DFT results

* reaction HMe-amd* → Me-amd* + H* on Al-terminated θ-CuAl2(001), HMe-amd: N,N'-dimethylacetamidine, Me-amd: N,N'-dimethylacetamidinate: rev-vdW-DF2 N-H distance in the transition state (breaking bond) 1.33 Å, magnitude of the transition state's imaginary frequency (rigid slab) 1127 cm-1, net Bader charge on the adsorbate in the transition state -0.98 e, zero-point correction to the forward barrier -0.18 eV
* Lu-doped layered hexagonal GaN (8.33% of cation sites, layers held flat), clamped to the wurtzite phase's (0001) plane at -1% biaxial strain, one quasi-random Ga44Lu4N48 cell: DFT (r2SCAN) (remark: not checked against measurements) energy relative to the wurtzite film 553.4 meV per formula unit
* N on O's site in amorphous Ga-Zn oxide (Ga:Zn = 1:2), at an O site originally bonded to Zn at 1.90 Å, Zn at 1.92 Å, Zn at 1.95 Å, Zn at 2.04 Å: HSE06 (relaxed in HSE06) (remark: a learned potential made the glass; not checked against measurements, and a related check on crystals missed; the RPA puts such levels lower in energy; one site in one model) transition level below conduction band (+1/-1) 1.38 eV
* isolated system of one neutral vanadium atom and one neutral osmium atom, lowest electronic state found, head-on collision, by centre-of-mass energy: scalar-relativistic ωB97M-V (remark: not checked against measurements) distance of closest approach (at 300 eV) 0.842 Å, distance of closest approach (at 1000 eV) 0.633 Å, distance of closest approach (at 3000 eV) 0.4543 Å
* Mn_4 on monolayer h-BN, unreacted with the surface: r2SCAN+rVV10 (remark: this method missed its lab check; the flat form may be barely stable, or a saddle; its magnetic state differs between methods) energy of the heaped or upright form less the flat-lying form -0.69 eV
* diamond cubic Si, vanadium at an interstitial site, charge +1, spin 2, about D2d symmetry, nucleus: Si with 4 Si at 2.35 to 2.41 Å and 1 V at 2.74 Å, 2.74 Å from the atom with the most spin, mean of 4 alike: hybrid DFT (HSE06) (remark: the ground state is unsure; the isotropic part lacks core polarization) isotropic ²⁹Si hyperfine coupling a 5.45 MHz, axial ²⁹Si hyperfine coupling b (A∥ = a + 2b) -2.18 MHz
* amorphous SiO2 with 4.1 OH per nm², etch step (*O)2SiF2 + H2O(g) → (*O)SiF2(OH) + *OH (H2O breaking the Si-O back bond), at a site where one Si atom starts bonded to F at 1.58, F at 1.58, O at 1.59, O at 1.61 Å, 1.45 nm² cell: r2SCAN+rVV10 (remark: one patch of a glass that a learned potential made; one site of one small amorphous model; the reference surface relaxed to a lower form; the surface is metastable, as it has a lower form) length of the new Si-O bond in the product 1.60 Å, length of the new O-H bond in the product 0.96 Å
* non-crystalline In–Ga–Zn oxide with [In]:[Ga]:[Zn] = 2:1:2, O atom (bonded to 2 In and 2 Zn; 3.43 Å from the defect) at interstitial H (charge +1; as a hydroxyl; nearest metals Zn at 2.4 Å, Zn at 2.5 Å, In at 2.8 Å, Ga at 3.0 Å and In at 3.1 Å): LAK on r2SCAN geometries (remark: such values missed their lab check; a learned potential made the glass) quadrupole coupling C_Q of ¹⁷O 2.69 MHz
* the gas-phase dissociative ionization e⁻ + CHF=CF → C2HF + F⁺ + 2 e⁻, parent molecule: 1,2-difluorovinyl radical: PBE0-D3(BJ)//ωB97X-D3(BJ) (remark: not checked against measurements) thermochemical threshold energy at 0 K 20.00 eV
* surface decomposition of CH2CHCHC* to CHCHCHC* + H* on the Al termination of Al3Ti(110): rev-vdW-DF2 (remark: this method missed its lab check) activation barrier from the adsorbed reactant 1.39 eV
* scission of surface-bound CCCCC into surface-bound CCCC and a carbon adatom on the Co/Si termination of CoSi(100): harmonic transition-state theory on rev-vdW-DF2 (remark: this method missed its lab check on barriers; the surface itself rearranges; the saddle has no imaginary mode on a rigid slab; the barrier may be too low, as DFT didn't follow the whole path) log10 of the backward rate constant in s⁻¹ (300 °C, per site at unit coverages) 6.5
* La-doped wurtzite Al0.75Sc0.25N with La on 8.33% of cation sites, (0001) film at +1% biaxial strain, one quasi-random Al32Sc12La4N48 cell, single domain: DFT (PBEsol) (remark: not checked against measurements) piezoelectric constant e33 2.69 C/m², piezoelectric constant e31 -0.66 C/m², piezoelectric constant e15 -0.37 C/m², piezoelectric constant e31,f of a clamped film -2.27 C/m²
* GaInO4Zn (P2/m, No. 10), H–vacancy defect pair (H_i–v_Ga), Ga and Zn ordered in rows, charge -2, Cs symmetry, local vibrational mode: the 2nd highest of 3, a bend or wag of H across its bond to O: PBEsol at r2SCAN's lattice harmonic wavenumber 966 cm-1
* the gas-phase reaction HF + cyclo[OSiH2OSiH2OSiH2OSiH2] → HOSiH2OSiH2OSiH2OSiH2F, second reactant: a molecular model of a siloxane ring of four Si; surface modeled: silica: r2SCAN-D4//ωB97X-D3(BJ) (remark: not checked against measurements) reaction enthalpy at 298 K -44.0 kJ/mol
* unsupported (101) nanosheet comprising 8 cationic layers of orthorhombic Pca21-ZrO2, polar axis c, at +1.5% biaxial strain, with 1 × (OH⁻ added on the positive face and H⁺ added on the negative face) per 38 Å² cell: HSE06 on r2SCAN+rVV10 geometries (remark: not checked against measurements; sensitive to the arrangement of H; the k-mesh can miss a band edge) electron affinity (from the bulk band edge, polarization's positive face) 2.81 eV, electron affinity (from the bulk band edge, polarization's negative face) 1.14 eV
* Si0.5Ge0.5(100)-(2×1), with one H on each dimer atom, after replacing 6.5 H per nm² by I, removal of one surface atom as GeI(g), 1.23 nm² cell: RPBE//r2SCAN+rVV10 (remark: not checked against measurements; an upper bound; one random arrangement of the alloy) removal energy (at the easiest site found, with any ligands taken from the surface) 3.21 eV